Computed values

With rev-vdW-DF2, we obtain for Sb_4 on clean InP(110) (best structure from the search, no reaction with the substrate) (remark: the same calculation in r2SCAN+rVV10 missed its lab check) an Eb/n relative to isolated adatoms (positive = attractive) of 0.77 eV, a detachment energy of one atom to an isolated adatom of 1.59 eV, a per-atom atomisation energy of the adsorbed cluster into gas-phase atoms, leaving the clean slab of 2.95 eV and a ΔE of fission into supported clusters of size 2 and 2 of 1.75 eV.

With r2SCAN+rVV10, we obtain for Fe_5/α-cristobalite SiO2(101), F coverage 4.9 per nm² (best structure from the search, no reaction with the substrate) (remark: this method missed its lab check; rests on an intact structure that is metastable against reacting with the surface) an Eb/n relative to isolated adatoms (positive = attractive) of 2.18 eV, a detachment energy of one atom to an isolated adatom of 3.14 eV, an excess energy per atom relative to the bulk metal of 2.52 eV, a per-atom atomisation energy of the adsorbed cluster into gas-phase atoms, leaving the clean slab of 2.37 eV and a ΔE of fission into supported clusters of size 3 and 2 of 3.97 eV.

With r2SCAN+rVV10, we obtain for a 3-atom Bi cluster on Co(0001) (lowest form found, unreacted with the surface) (remark: this method missed its lab check; a larger cell may hold a lower, longer shape) an Eb/n relative to isolated adatoms (positive = attractive) of 0.06 eV and a detachment energy of one atom to an isolated adatom of 0.11 eV.

Calculations on a 3-atom tin cluster supported on the bare (10-10) surface of wurtzite ZnO (best structure from the search, no reaction with the substrate) with r2SCAN+rVV10 (remark: this method missed its lab check; rests on an intact structure that is metastable against reacting with the surface) yield an Eb/n relative to isolated adatoms (positive = attractive) of 0.81 eV and a detachment energy of one atom to an isolated adatom of 1.38 eV.

With GGA-PBEsol, we obtain for Fe_6 on hydroxylated m-HfO2(-111) (2.3 terminal and 2.3 bridging OH groups per nm²) (best structure from the search, no reaction with the substrate) (remark: the same calculation in r2SCAN+rVV10 missed its lab check; rests on an intact structure that is metastable against reacting with the surface) an Eb/n relative to isolated adatoms (positive = attractive) of 1.53 eV, a detachment energy of one atom to an isolated adatom of 1.77 eV, an excess energy per atom relative to the bulk metal of 1.98 eV, a per-atom atomisation energy of the adsorbed cluster into gas-phase atoms, leaving the clean slab of 3.68 eV and a ΔE of fission into supported clusters of size 3 and 3 of 2.32 eV.

With GGA-PBEsol, we obtain for a 6-atom Fe cluster on β-Si3N4(10-10) with 4.5 NH2 and 4.5 NH per nm² (lowest form found, unreacted with the surface) (remark: the same calculation in r2SCAN+rVV10 missed its lab check; may include a change of the surface itself; rests on an intact structure that is metastable against reacting with the surface) an Eb/n relative to isolated adatoms (positive = attractive) of 2.39 eV and a detachment energy of one atom to an isolated adatom of 2.74 eV.

Calculations on a 2-atom Pt cluster on bare RuAl(110) (lowest form found, unreacted with the surface) with RPBE (remark: the same calculation in r2SCAN+rVV10 missed its lab check) yield an Eb/n relative to isolated adatoms (positive = attractive) of -0.01 eV, a detachment energy of one atom to an isolated adatom of -0.02 eV, an excess energy per atom relative to the bulk metal of -0.02 eV and a per-atom atomisation energy of the adsorbed cluster into gas-phase atoms, leaving the clean slab of 4.85 eV.

Calculations on a cluster of 6 Cu atoms on the bare monoclinic WO3(001) surface (best structure from the search, no reaction with the substrate) with HSE06+D3(BJ)//r2SCAN+rVV10 (remark: the same calculation in r2SCAN+rVV10 missed its lab check; the program warned about an electronic state) yield an Eb/n relative to isolated adatoms (positive = attractive) of -0.12 eV, a per-atom atomisation energy of the adsorbed cluster into gas-phase atoms, leaving the clean slab of 2.55 eV and a ΔE of fission into supported clusters of size 4 and 2 of 0.63 eV.

With r2SCAN+rVV10, we obtain for Zn_3 on bare β-Mo2N-type tetragonal W2N(001) (best structure from the search, no reaction with the substrate) (remark: this method missed its lab check; the program warned about an electronic state; the slab's magnetism may be an artefact; the surface is metastable, as it has a lower form) an Eb/n relative to isolated adatoms (positive = attractive) of -0.05 eV and a detachment energy of one atom to an isolated adatom of 0.33 eV.

With rev-vdW-DF2, we obtain for a 3-atom Ir cluster on Si(111), with one H on each top Si atom (lowest form found, including any reaction with the surface) (remark: the same calculation in r2SCAN+rVV10 missed its lab check; it reacts with the surface, and a lower structure may well be missing) an Eb/n relative to isolated adatoms (positive = attractive) of 1.13 eV.

Calculations on a 3-atom Sb cluster on bare C54-TiSi2(001) (lowest-energy structure found, surface reactions included) with GGA-PBEsol (remark: the same calculation in r2SCAN+rVV10 missed its lab check; it reacts with the surface, and a lower structure may well be missing; the thin slab distorts; the surface is metastable, as it has a lower form) yield an Eb/n relative to isolated adatoms (positive = attractive) of -0.30 eV and a per-atom atomisation energy of the adsorbed cluster into gas-phase atoms, leaving the clean slab of 4.06 eV.

With GGA-PBEsol, we obtain for Bi_3 on ML 1T-PtSe2 (best structure from the search, no reaction with the substrate) (remark: the same calculation in r2SCAN+rVV10 missed its lab check) an Eb/n relative to isolated adatoms (positive = attractive) of 1.33 eV, a detachment energy of one atom to an isolated adatom of 2.00 eV and a per-atom atomisation energy of the adsorbed cluster into gas-phase atoms, leaving the clean slab of 2.21 eV.

Calculations on a 3-atom Fe cluster on bare TiC(100) (lowest form found, unreacted with the surface) with r2SCAN+rVV10 (remark: this method missed its lab check) yield an Eb/n relative to isolated adatoms (positive = attractive) of 0.54 eV, a detachment energy of one atom to an isolated adatom of 0.96 eV, an excess energy per atom relative to the bulk metal of 1.29 eV and a per-atom atomisation energy of the adsorbed cluster into gas-phase atoms, leaving the clean slab of 3.59 eV.

With r2SCAN+rVV10, we obtain for Zn ad-cluster of 6 atoms on Mo(110) (best structure from the search, no reaction with the substrate) (remark: this method missed its lab check) an Eb/n relative to isolated adatoms (positive = attractive) of 0.26 eV, a detachment energy of one atom to an isolated adatom of 0.36 eV, an excess energy per atom relative to the bulk metal of -0.49 eV, a per-atom atomisation energy of the adsorbed cluster into gas-phase atoms, leaving the clean slab of 2.17 eV, a ΔE of fission into supported clusters of size 4 and 2 of 0.54 eV and a ΔE of fission into supported clusters of size 3 and 3 of 0.55 eV.

With r2SCAN+rVV10, we obtain for Rh_2 on clean IrO2(110) (best structure from the search, no reaction with the substrate) (remark: this method missed its lab check; may include a change of the surface itself; the thin slab distorts) an Eb/n relative to isolated adatoms (positive = attractive) of 0.50 eV, a detachment energy of one atom to an isolated adatom of 1.00 eV, an excess energy per atom relative to the bulk metal of 1.33 eV and a per-atom atomisation energy of the adsorbed cluster into gas-phase atoms, leaving the clean slab of 4.46 eV.

Calculations on Re ad-cluster of 5 atoms on Pt(111) (best structure from the search, no reaction with the substrate) with r2SCAN+rVV10 (remark: this method missed its lab check; the program warned about an electronic state) yield an Eb/n relative to isolated adatoms (positive = attractive) of 1.18 eV, a detachment energy of one atom to an isolated adatom of 1.66 eV, an excess energy per atom relative to the bulk metal of 1.57 eV, a per-atom atomisation energy of the adsorbed cluster into gas-phase atoms, leaving the clean slab of 6.39 eV and a ΔE of fission into supported clusters of size 3 and 2 of 2.36 eV.

With rev-vdW-DF2, we obtain for Ni_4/TiO2(110) (rutile, clean surface) (best structure from the search, no reaction with the substrate) (remark: the same calculation in r2SCAN+rVV10 missed its lab check; depends on the slab's thickness) an Eb/n relative to isolated adatoms (positive = attractive) of 0.50 eV, a detachment energy of one atom to an isolated adatom of 0.91 eV, an excess energy per atom relative to the bulk metal of 1.63 eV and a ΔE of fission into supported clusters of size 2 and 2 of 1.39 eV.

Calculations on Mg_5 on bare Ge(100)-p(2×2) featuring buckled surface dimers, no passivation (best structure from the search, no reaction with the substrate) with rev-vdW-DF2 (remark: the same calculation in r2SCAN+rVV10 missed its lab check; an atom lies within the surface; a larger cell may hold a lower, longer shape; the flat form isn't level) yield an Eb/n relative to isolated adatoms (positive = attractive) of 0.12 eV, an excess energy per atom relative to the bulk metal of -0.25 eV, a per-atom atomisation energy of the adsorbed cluster into gas-phase atoms, leaving the clean slab of 1.63 eV and a ΔE of fission into supported clusters of size 3 and 2 of 0.38 eV.

Calculations on Sb ad-cluster of 3 atoms on Ag(111) (best structure from the search, no reaction with the substrate) with RPBE (remark: the same calculation in r2SCAN+rVV10 missed its lab check) yield an Eb/n relative to isolated adatoms (positive = attractive) of 0.43 eV, a detachment energy of one atom to an isolated adatom of 0.81 eV and a per-atom atomisation energy of the adsorbed cluster into gas-phase atoms, leaving the clean slab of 2.47 eV.

With GGA-PBEsol, we obtain for Bi_6 on clean MgO(100) (best structure from the search, no reaction with the substrate) (remark: the same calculation in r2SCAN+rVV10 missed its lab check) an Eb/n relative to isolated adatoms (positive = attractive) of 1.93 eV, a detachment energy of one atom to an isolated adatom of 2.47 eV, a per-atom atomisation energy of the adsorbed cluster into gas-phase atoms, leaving the clean slab of 2.47 eV, a ΔE of fission into supported clusters of size 4 and 2 of 1.23 eV and a ΔE of fission into supported clusters of size 3 and 3 of 2.09 eV.

Calculations on an adsorbed Sb 4-mer on O-modified Ru(0001) (2×2 adlayer, θ = 1/4, hcp threefold sites) (best structure from the search, no reaction with the substrate) with r2SCAN+rVV10 (remark: this method missed its lab check; the slab's magnetism may be an artefact) yield an Eb/n relative to isolated adatoms (positive = attractive) of -0.24 eV, a detachment energy of one atom to an isolated adatom of -0.80 eV and a per-atom atomisation energy of the adsorbed cluster into gas-phase atoms, leaving the clean slab of 3.89 eV.

Calculations on Nb5 cluster adsorbed on monolayer WSe2 (best structure from the search, no reaction with the substrate) with r2SCAN+rVV10 (remark: this method missed its lab check; the intact adatom is only metastable; the program warned about an electronic state) yield an Eb/n relative to isolated adatoms (positive = attractive) of 2.39 eV and a detachment energy of one atom to an isolated adatom of 3.70 eV.

Calculations on Fe2 cluster adsorbed on monolayer MoTe2 (best structure from the search, no reaction with the substrate) with HSE06+D3(BJ)//r2SCAN+rVV10 (remark: the same calculation in r2SCAN+rVV10 missed its lab check; an atom lies within the surface; includes the cost of raising sunken adatoms to the surface; rests on an intact structure that is metastable against reacting with the surface) yield an Eb/n relative to isolated adatoms (positive = attractive) of -0.92 eV and a detachment energy of one atom to an isolated adatom of -1.84 eV.

Calculations on In_6 on bare CoSi2(111) terminated by a Si-Co-Si trilayer (best structure from the search, no reaction with the substrate) with r2SCAN+rVV10 (remark: this method missed its lab check; a larger cell may hold a lower, longer shape) yield an Eb/n relative to isolated adatoms (positive = attractive) of -0.38 eV, a detachment energy of one atom to an isolated adatom of -0.96 eV, a per-atom atomisation energy of the adsorbed cluster into gas-phase atoms, leaving the clean slab of 3.08 eV, a ΔE of fission into supported clusters of size 4 and 2 of -1.55 eV and a ΔE of fission into supported clusters of size 3 and 3 of -1.55 eV.

With HSE06+D3(BJ)//r2SCAN+rVV10, we obtain for a 6-atom W cluster on the hydroxylated α-Al2O3(0001) surface (bridging OH density 15.3 nm⁻²) (best structure from the search, no reaction with the substrate) (remark: the same calculation in r2SCAN+rVV10 missed its lab check; the intact adatom is only metastable; rests on an intact structure that is metastable against reacting with the surface) an Eb/n relative to isolated adatoms (positive = attractive) of 3.50 eV.

With RPBE, we obtain for a 5-atom Zn cluster on Ta(110) (lowest form found, unreacted with the surface) (remark: the same calculation in r2SCAN+rVV10 missed its lab check) an Eb/n relative to isolated adatoms (positive = attractive) of 0.01 eV, a detachment energy of one atom to an isolated adatom of -0.03 eV, an excess energy per atom relative to the bulk metal of -0.45 eV, a per-atom atomisation energy of the adsorbed cluster into gas-phase atoms, leaving the clean slab of 1.19 eV and a ΔE of fission into supported clusters of size 3 and 2 of 0.05 eV.

With RPBE, we obtain for Sb_5 on O-terminated TiN(111), O filling every site of the next N layer (best structure from the search, no reaction with the substrate) (remark: the same calculation in r2SCAN+rVV10 missed its lab check; a cluster changed between flat and heaped in this method; an idealized termination; the flat form isn't level) an Eb/n relative to isolated adatoms (positive = attractive) of 1.84 eV, a detachment energy of one atom to an isolated adatom of 1.59 eV, a per-atom atomisation energy of the adsorbed cluster into gas-phase atoms, leaving the clean slab of 2.07 eV and a ΔE of fission into supported clusters of size 3 and 2 of 2.44 eV.

Calculations on Bi_2 on clean distorted-cubic TaN(100) (best structure from the search, no reaction with the substrate) with RPBE (remark: the same calculation in r2SCAN+rVV10 missed its lab check; a soft, vacancy-free slab, unlike the real crystal) yield an Eb/n relative to isolated adatoms (positive = attractive) of 0.28 eV and a detachment energy of one atom to an isolated adatom of 0.57 eV.

Calculations on Fe ad-cluster of 3 atoms on Cu(100) (best structure from the search, no reaction with the substrate) with RPBE (remark: the same calculation in r2SCAN+rVV10 missed its lab check) yield an Eb/n relative to isolated adatoms (positive = attractive) of 0.61 eV, a detachment energy of one atom to an isolated adatom of 0.94 eV, an excess energy per atom relative to the bulk metal of 1.17 eV and a per-atom atomisation energy of the adsorbed cluster into gas-phase atoms, leaving the clean slab of 3.10 eV.

Calculations on Ag ad-cluster of 5 atoms on Rh(111) (best structure from the search, no reaction with the substrate) with r2SCAN+rVV10 (remark: this method missed its lab check; the slab's magnetism may be an artefact) yield an Eb/n relative to isolated adatoms (positive = attractive) of 0.25 eV, a detachment energy of one atom to an isolated adatom of 0.40 eV, an excess energy per atom relative to the bulk metal of 0.05 eV, a per-atom atomisation energy of the adsorbed cluster into gas-phase atoms, leaving the clean slab of 3.12 eV and a ΔE of fission into supported clusters of size 3 and 2 of 0.55 eV.

With RPBE, we obtain for Fe ad-cluster of 2 atoms on Ti(0001) (best structure from the search, no reaction with the substrate) (remark: the same calculation in r2SCAN+rVV10 missed its lab check; the slab's magnetism may be an artefact; its magnetic state differs between methods) an Eb/n relative to isolated adatoms (positive = attractive) of 0.06 eV, a detachment energy of one atom to an isolated adatom of 0.12 eV, an excess energy per atom relative to the bulk metal of 0.35 eV and a per-atom atomisation energy of the adsorbed cluster into gas-phase atoms, leaving the clean slab of 3.92 eV.

With RPBE, we obtain for a 6-atom Re cluster on bare TaC(100) (lowest form found, unreacted with the surface) (remark: the same calculation in r2SCAN+rVV10 missed its lab check) an Eb/n relative to isolated adatoms (positive = attractive) of 1.87 eV, a detachment energy of one atom to an isolated adatom of 1.73 eV, an excess energy per atom relative to the bulk metal of 1.55 eV, a per-atom atomisation energy of the adsorbed cluster into gas-phase atoms, leaving the clean slab of 5.49 eV, a ΔE of fission into supported clusters of size 4 and 2 of 2.02 eV and a ΔE of fission into supported clusters of size 3 and 3 of 3.20 eV.